First-principles data

* wurtzite gallium nitride, N interstitial (N$_\text{i}$), charge +2, spin 1/2, about C1 symmetry, nucleus: Ga with 4 N at 1.87 to 2.12 Å, 2.12 Å from the atom with the most spin: DD-PBE0 on HSE06 geometries ⁶⁹Ga quadrupole coupling constant 89.4 MHz, net unpaired spin inside the atomic Voronoi polyhedron 0.002 electrons